Simulation summary

silicon, defect pair of a N interstitial defect and an O interstitial defect, charge 0, spin 1/2, about Cs symmetry, nucleus: Si with 4 Si at 2.34 to 2.36 Å, 3.78 Å from the atom with the most spin, mean of 2 alike by PBEsol on HSE06 geometries (remark: this charge is never the stable one; the isotropic part lacks core polarization) => isotropic ²⁹Si hyperfine coupling a -19.1 MHz, axial ²⁹Si hyperfine coupling b (A∥ = a + 2b) -3.37 MHz